Simulation summary

According to HSE06, Al2Si2O7 (P-1) has a calculated band gap of 7.02 eV.

According to r2SCAN+U, Fe3Ge2O8 (Pnnm) has a total magnetic moment per atom of 0.00 μB/atom.

At the r²SCAN level, Hf4O5N2 (101) (I4cm) shows a surface energy per unit area of 1.38 J/m2.

According to r2SCAN+rVV10, ZnCdHg2Te4 (I-42m) (temperature: 300) has a r2SCAN Boltzmann-transport lattice thermal conductivity κl along the best-conducting direction at 300 K of 0.98 W/mK, an isotopically pure average lattice thermal conductivity at 300 K (r2SCAN, BTE) of 0.89 W/mK, a four-phonon scattering fraction for heat-carrying modes at 300 K from the Boltzmann transport equation with r2SCAN of 37.4 %, a MFP below which phonons contribute 50% of κ_lat at 300 K (r²SCAN, BTE) of 10.6 nm, a lattice thermal conductivity along the a axis at 300 K from the Boltzmann transport equation with r2SCAN of 0.98 W/mK and a BTE-calculated b-direction phonon thermal conductivity κph at 300 K in r2SCAN of 0.98 W/mK.

According to r²SCAN, Sc4Nd3CaTe8 (P63mc) has a density of 6.05 g/cm3, an energy above the convex hull of competing phases of 27 meV atom⁻¹ and a total DOS at the Fermi energy of 0.37 per eV per atom.

At the r2SCAN+U level, NiTl2GeO6 (P21/c) shows a density of 9.55 g/cm3 and an energy above the convex hull of competing phases of 35 meV atom⁻¹.

According to HSE06, K6NaCaSc(CN2)6 (P2/m) has a phonon thermal conductivity along a at 300 K from the BTE with HSE06 force constants of 1.30 W/mK, a lattice thermal conductivity along the b axis at 300 K from the Boltzmann transport equation with HSE06 of 1.14 W/mK, a lattice thermal conductivity along the c axis at 300 K (BTE, HSE06) of 0.87 W/mK, a cutoff MFP giving half of the total lattice thermal conductivity at 300 K by the BTE with the HSE06 hybrid functional of 3.4 nm, an isotropic average of κl at 300 K in the absence of isotopic disorder (HSE06 Boltzmann transport calculation) of 1.12 W/mK and a τ_4ph⁻¹/τ_tot⁻¹ for heat-carrying phonons at T = 300 K (HSE06, Boltzmann equation) of 27.2 %.

According to r2SCAN+rVV10, ordered In0.25Al0.75As (211) (I-42m) has a surface energy per unit area of 1.06 J/m2.